Simulation summary

We ran HISS on an O vacancy with 2 Al in place of Zr and Hf beside it near the interface of orthorhombic Hf0.5Zr0.5O2(100) on amorphous SiO2 (at a depth of 0.7 Å in orthorhombic Hf0.5Zr0.5O2, measured from interface 1) (remark: one site in one model; a metastable level in HSE06; includes a wider rearrangement of the stack; the same calculation in HSE06 missed its lab check) and found that its trap level E_t(-1/-2) referenced to E_V of orthorhombic Hf0.5Zr0.5O2 is 5.54 eV.